Formula	System	Method	Remark	10 eV total electron ionisation (EI) cross-section [Å²]	12 eV total electron ionisation (EI) cross-section [Å²]	15 eV total electron ionisation (EI) cross-section [Å²]	20 eV total electron ionisation (EI) cross-section [Å²]	30 eV total electron ionisation (EI) cross-section [Å²]	50 eV total electron ionisation (EI) cross-section [Å²]
gaseous BiH	name: bismuth monohydride	binary-encounter-Bethe (BEB) theory on G0W0 levels//ωB97X-D3(BJ)	not checked against measurements	0.544	1.40	2.65	4.07	5.54	6.00
gaseous TiF(OH)2	name: fluorodihydroxotitanium	binary-encounter-Bethe (BEB) theory on G0W0 levels//ωB97X-D3(BJ)	not checked against measurements	0.0841	0.182	0.939	2.69	5.28	7.81
gaseous IrH(PF3)4	name: hydridotetrakis(trifluorophosphine)iridium	binary-encounter-Bethe (BEB) theory on G0W0 levels//ωB97X-D3(BJ)	not checked against measurements	0.152	0.720	2.10	5.90	14.9	24.2
gaseous GeH2Br	name: bromogermyl radical	binary-encounter-Bethe (BEB) theory on G0W0 levels//ωB97X-D3(BJ)	not checked against measurements	0.139	0.684	2.27	4.63	7.43	9.02